First-principles data

F6 Hg1 K1 Rh1 (Imma) was studied in DFT-r2SCAN, where its computed minimum vertical gap between the valence and conduction bands equals 1.22 eV and its computed band gap including spin-orbit coupling equals 1.18 eV.